ZrBrCl (R3m), sheet, 4 layers
functional: HSE06+D3(BJ)
computed E<sub>g</sub>: 0.35 eV

CaAuAs, (11-20) slab, thickness t ≈ 11 Å (ordered-cell indices), P substitution at the outermost As sites
functional: rev-vdW-DF2
computed E<sub>g</sub>: 0.00 eV

Ba<sub>2</sub>CaB<sub>2</sub>Se<sub>3</sub>S<sub>3</sub> (No. 1)
functional: HSE06
computed E<sub>g</sub>: 2.86 eV

(10-10) CaAg<sub>2</sub>Ga surface (No. 166), 6.5-Å-thick slab
functional: HISS
computed E<sub>g</sub>: 0.00 eV